DFT results

α-cristobalite SiO2(101) with 4.9 Q³ silanols/nm², surface O atom (bonded to H and Si, and to Sc of the adsorbate; 0.2 Å above the adsorbate-free surface's top heavy atom) beside intact adsorbed Sc(MeCp)3, surface concentration Γ = 0.61 nm⁻²
functional: PBEsol ΔSCF on r²SCAN+rVV10 geometries
remark: its lab check passed, but had no case like this; partly dissociated, with a bond stretched by over 18%
O 1s BE (vs. E_vac of the adsorbate-free surface, one-point calibration to experiment): 538.73 eV
ΔBE(O 1s) vs. the substrate peak: 0.79 eV

clean monoclinic HfO2(001) slab, O atom (in C2H5O; bonded to C, and to 2 Hf of the surface) of reacted Si(OEt)4 (split into C6H15O3Si (on Hf and O) and C2H5O (on Hf)), surface concentration Γ = 0.95 nm⁻²
functional: HSE06 ΔSCF on r²SCAN+rVV10 geometries
remark: its lab check passed, but had no case like this; the surface is metastable, as it has a lower form; other products may be lower
O 1s BE (vs. E_vac of the adsorbate-free surface, one-point calibration to experiment): 537.07 eV
ΔBE(O 1s) vs. the substrate peak: 1.02 eV